{"formula": "NbTaC2", "sg": "P-1, triclinic", "case": "point defect V_Nb^{0} (site 1 of 2), supercell size: 32 atoms", "xc": "HSE06", "density of states within about 0.4 eV of the Fermi energy [states/eV per atom]": 0.253}
{"formula": "InNb4Te4Se4", "sg": "F-43m, cubic", "xc": "WC", "density of states within about 0.4 eV of the Fermi energy [states/eV per atom]": 0.625}
{"formula": "CaCo2BP", "sg": "I4mm", "case": "Fe substituting for Co, 1 in 10", "xc": "PBEsol", "density of states within about 0.4 eV of the Fermi energy [states/eV per atom]": 0.443}
{"formula": "WRh7", "sg": "Fm-3m", "xc": "mBEEF", "density of states within about 0.4 eV of the Fermi energy [states/eV per atom]": 0.968}